Q: What does HSE06 hybrid DFT give for the complex formed by substitutional antimony and substitutional platinum (Sb_Si–Pt_Si) in diamond cubic Si (Fd-3m, #227) (remark: another spin is within 0.1 eV)?
A: The net spin moment at charge -1 is 0 μ_B.

Task: estimate the HSE06 hybrid DFT result for the complex formed by interstitial carbon and substitutional aluminum (C_i–Al_C) in diamond (C) (remark: Al_C–C_i(+3) has rearranged away from the named sites; Al_C–C_i(+3) may not be converged).
Answer: net spin moment at charge +3 0 μ_B

Q: What does HSE06 hybrid DFT give for the complex formed by a missing hafnium atom and a silicon-for-hafnium substitution (v_Hf–Si_Hf) in ferroelectric orthorhombic HfO2 (remark: the host may rearrange around Si_Hf–v_Hf(-2))?
A: The net spin moment at charge -2 is 0 μ_B.

Task: estimate the HSE06 hybrid DFT result for the complex formed by the fluorine interstitial and a nitrogen-for-oxygen substitution (F_i–N_O) in ZnGaInO4 (P2/m, #10) (alloy in an ordered configuration) (remark: N_O–F_i can rearrange into a lower defect).
Answer: net spin moment at charge -1 1 μ_B and net spin moment at charge -2 0 μ_B

Q: What does HSE06 hybrid DFT give for the complex formed by the copper interstitial and a magnesium-for-aluminum substitution (Cu_i–Mg_Al) in sapphire (Al2O3) (remark: the host may rearrange around Mg_Al–Cu_i(-2); Mg_Al–Cu_i can rearrange into a lower defect)?
A: The net spin moment at charge -2 is 0 μ_B.

Task: estimate the HSE06 hybrid DFT result for the complex formed by a missing gallium atom and a silicon-for-gallium substitution (v_Ga–Si_Ga) in CuAu-I ordered In0.5Ga0.5As (alloy in an ordered configuration) (remark: Si_Ga–v_Ga(-2) can rearrange into a lower defect; Si_Ga–v_Ga can rearrange into a lower defect).
Answer: net spin moment at charge -2 0 μ_B

Q: What does HSE06 hybrid DFT give for the complex formed by a missing zinc atom and a nitrogen-for-selenium substitution (v_Zn–N_Se) in sphalerite ZnSe (remark: the host may rearrange around N_Se–v_Zn(+1); N_Se–v_Zn can rearrange into a lower defect)?
A: The net spin moment at charge +1 is 2 μ_B.

Q: What does HSE06 hybrid DFT give for the complex formed by a nitrogen-for-oxygen substitution and a fluorine-for-oxygen substitution (N_O–F_O) in hafnon (HfSiO4)?
A: The net spin moment at charge +3 is 1 μ_B, the net spin moment at charge +2 is 0 μ_B, the net spin moment at charge +1 is 1 μ_B and the net spin moment at charge 0 is 0 μ_B.

Q: What does HSE06 hybrid DFT give for the complex formed by a beryllium-for-silicon substitution and an arsenic-for-silicon substitution (Be_Si–As_Si) in 4H-SiC (P63mc, #186)?
A: The net spin moment at charge 0 is 1 μ_B and the net spin moment at charge -1 is 0 μ_B.

Task: estimate the HSE06 hybrid DFT result for the complex formed by a lithium-for-gallium substitution and an indium-for-gallium substitution (Li_Ga–In_Ga) in β-Ga2O3 (remark: another spin is within 0.1 eV).
Answer: net spin moment at charge 0 0 μ_B

Q: What does HSE06 hybrid DFT give for the complex formed by a zinc-for-gallium substitution and a sulfur-for-arsenic substitution (Zn_Ga–S_As) in zinc-blende GaAs?
A: The net spin moment at charge 0 is 0 μ_B.

Q: What does HSE06 hybrid DFT give for the complex formed by a tungsten-for-hafnium substitution and an aluminum-for-hafnium substitution (W_Hf–Al_Hf) in ordered Hf0.5Zr0.5O2 (Pc, #7) (alloy in an ordered configuration) (remark: some electrons of Al_Hf–W_Hf(-5) may be the host's own; Al_Hf–W_Hf(-5) may not be converged)?
A: The net spin moment at charge -5 is 0 μ_B.

Task: estimate the HSE06 hybrid DFT result for the complex formed by an indium-for-cadmium substitution and an indium-for-cadmium substitution (In_Cd–In_Cd) in zinc-blende CdTe (F-43m, #216).
Answer: net spin moment at charge +2 0 μ_B and net spin moment at charge 0 0 μ_B

Task: estimate the HSE06 hybrid DFT result for the complex formed by a hafnium-for-aluminum substitution and a boron-for-aluminum substitution (Hf_Al–B_Al) in wurtzite AlN (P63mc, #186) (remark: another spin is within 0.1 eV).
Answer: net spin moment at charge -1 0 μ_B

Task: estimate the HSE06 hybrid DFT result for the complex formed by interstitial oxygen and a titanium-for-indium substitution (O_i–Ti_In) in bixbyite In2O3 (Ia-3, #206).
Answer: net spin moment at charge +2 1 μ_B, net spin moment at charge +1 0 μ_B and net spin moment at charge -1 0 μ_B

Task: estimate the HSE06 hybrid DFT result for the complex formed by substitutional gallium and substitutional gallium (Ga_Ge–Ga_Ge) in α-Ge (remark: Ga_Ge–Ga_Ge(-1) may not be converged).
Answer: net spin moment at charge -1 1 μ_B

Q: What does HSE06 hybrid DFT give for the complex formed by the oxygen interstitial and a magnesium-for-silicon substitution (O_i–Mg_Si) in beta-Si3N4 (remark: Mg_Si–O_i can rearrange into a lower defect)?
A: The net spin moment at charge -1 is 1 μ_B and the net spin moment at charge -2 is 0 μ_B.

Q: What does HSE06 hybrid DFT give for the complex formed by a hafnium-for-silicon substitution and a boron-for-silicon substitution (Hf_Si–B_Si) in α-quartz SiO2 (P3221, #154)?
A: The net spin moment at charge 0 is 1 μ_B and the net spin moment at charge -1 is 0 μ_B.

Q: What does HSE06 hybrid DFT give for Al on Si's site next to Al on Si's site in Si2N2O (Cmc21)?
A: The net spin moment at charge +1 is 3 μ_B, the net spin moment at charge 0 is 2 μ_B, the net spin moment at charge -1 is 1 μ_B and the net spin moment at charge -2 is 0 μ_B.

Q: What does HSE06 hybrid DFT give for a phosphorus–gallium divacancy (v_P–v_Ga) in cubic GaP (remark: the host may rearrange around v_Ga–v_P(-4))?
A: The net spin moment at charge -4 is 0 μ_B.

Q: What does HSE06 hybrid DFT give for S on N's site next to Si on Ga's site in wurtzite GaN (P63mc)?
A: The net spin moment at charge +2 is 0 μ_B.

Task: estimate the HSE06 hybrid DFT result for the complex formed by a carbon-for-oxygen substitution and an aluminum-for-zirconium substitution (C_O–Al_Zr) in m-ZrO2.
Answer: net spin moment at charge +3 0 μ_B, net spin moment at charge +2 1 μ_B, net spin moment at charge +1 0 μ_B and net spin moment at charge -3 0 μ_B

Q: What does HSE06 hybrid DFT give for the complex formed by a magnesium-for-boron substitution and a carbon-for-boron substitution (Mg_B–C_B) in h-BN?
A: The net spin moment at charge +1 is 1 μ_B and the net spin moment at charge 0 is 0 μ_B.

Q: What does HSE06 hybrid DFT give for a missing tellurium atom (v_Te) in zinc-blende ZnTe (remark: v_Te can rearrange into a lower defect)?
A: The net spin moment at charge +2 is 0 μ_B and the net spin moment at charge 0 is 0 μ_B.